Calculated properties

We ran r2SCAN on Zn₂NiSr [Cmcm] and found that its width of the hyperbolic frequency range is 0.00 eV and its interband ε_2 averaged over 800–2500 nm is 30.

We ran r2SCAN+rVV10 on NpIn₃La₂Te₆ [C2/m] and found that its cell volume per atom is 35.9 A^3/atom.

When Sr2PtTiO6 [I4/m] is calculated with r2SCAN, the linear pressure coefficient of E_g is 15.9 meV/GPa, the theoretical hydrostatic deformation potential of the gap (dE_g/dlnV) is -2.98 eV, the theoretical volume deformation potential of the minimum direct band gap is -3.01 eV and the bulk modulus of elasticity is 188 GPa.

When Sn₂ZnPd₄Ca [R-3m] is calculated with r2SCAN, the ε′(633 nm) is -6.4 and the imaginary part of the relative permittivity at 633 nm is 8.1.

We ran r2SCAN on Sn₂NbHf₆ [P-62m] and found that its shear modulus G is 51.0 GPa, its modulus of elasticity in tension is 133 GPa, its Poisson's ratio is 0.30, its mass per unit volume is 11.7 g/cm^3, its bulk modulus of elasticity is 110 GPa and its universal anisotropy is 1.2.

We ran r2SCAN on CrRh2Zn [P4/mmm] and found that its formation energy from the elements is -0.31 eV atom⁻¹.

We ran r2SCAN+rVV10 on C9H7NO4Zn [C2/c] and found that its m_h* (9° from a*) is 2.8 m0, its effective mass of holes at 9° to the c-axis is 9.0 m0 and its effective mass of holes in the b direction is 14 m0.

When CuCsCl₆ [P-1] is calculated with HSE06, the theoretical VBM–CBM gap is 1.75 eV.

When C11H9NO4 [P-1] is calculated with r2SCAN+rVV10, the effective mass m_n* for electrons 18° away from [1−11] is 1.4 m0, the effective mass m_n* for electrons 22° away from [11−1] is 3.5 m0 and the effective mass m_n* for electrons 5° away from [1−1−1] is 28 m0.

We ran r2SCAN on InRhZr₂ [P4/mmm] and found that its volume scaling exponent of the magnetic moment is 2.11 and its bulk modulus of elasticity is 120 GPa.

When Cs3ClF2 [P-3m1] is calculated with HSE06, the theoretical VBM–CBM gap is 6.39 eV.

When Y2ScInS6 [R3] is calculated with r2SCAN, the closest Sc–S contact distance is 2.55 Å, the closest In–S contact distance is 2.57 Å and the closest Y–S contact distance is 2.70 Å.

When AlH₇B₂P₂O₁₃ [C2/c] is calculated with r2SCAN, the theoretical VBM–CBM gap is 6.37 eV.

When ScMnTlTe₃ [Cmcm] is calculated with r2SCAN+rVV10, the magnetic moment per atom is 0.00 μ_B/atom.

When TlPrP2S7 [P21/c] is calculated with r2SCAN+rVV10 shifted to the HSE06 gap, the refractive index at 589 nm for light polarized almost perpendicular to the bc plane is 2.48, the refractive index at 589 nm for light polarized along b is 2.51 and the RI at 589 nm (4° from the c axis) is 2.55.

We ran r2SCAN on NiMo₂VP₄ [P-3m1] and found that its V-3d N(E_F) per eV per V atom is 1.13, its Mo-4d N(E_F) per eV per Mo atom is 0.45, its Ni-3d N(E_F) per eV per Ni atom is 0.21 and its P-3p N(E_F) per eV per P atom is 0.083.